First-principles data

formula	space group	system	functional	remark	result
cubic NiTa₂	Fm-3m	[001] axis strained uniaxially by -0.8%	PET-OMAD-S (machine-learned potential)	-	energy difference ΔE with respect to the unstrained lattice 0.233 meV per atom; σ (uniaxial, tension positive) -0.528 GPa
In2GeSiO7	Cm	+2% uniaxial strain along [010]	HSE06@PBE	-	theoretical minimum direct energy gap 4.206 eV
rhombohedral Sb₂FeGaO₆	R3	-	PET-OMat-S (machine-learned potential)	-	wavenumber of the lowest-lying optical phonon at the Brillouin zone centre (negative if imaginary) 45.65 cm^-1
hexagonal close-packed Ni	-	-	WC+SOC	doubtful	mean magnitude of the group velocity on the Fermi surface 1.980 10⁵ m/s